isolated neutral Ar–Br atom pair, lowest electronic state found, relative to the separate atoms by scalar-relativistic Hartree-Fock (remark: not checked against measurements) → interatomic potential at 0.5 Å 1219.8 eV, interatomic potential at 0.6 Å 686.0 eV, interatomic potential at 0.7 Å 424.6 eV, interatomic potential at 0.8 Å 280.4 eV, interatomic potential at 0.9 Å 189.8 eV, interatomic potential at 1 Å 128.6 eV